First-principles data

When Nb on Al's site in Al4Sb3As (P-43m) (an ordered alloy) is calculated with DD-RSH-CAM, the shortest Nb–As separation, defect charge +1 is 2.55 Å, the niobium displacement from the lattice site in the +1 charge state is 0.13 Å, the shortest Nb–As separation, defect charge 0 is 2.58 Å, the niobium displacement from the lattice site in the 0 charge state is 0.12 Å, the shortest Nb–As separation, defect charge -1 is 2.57 Å and the niobium displacement from the lattice site in the -1 charge state is 0.40 Å.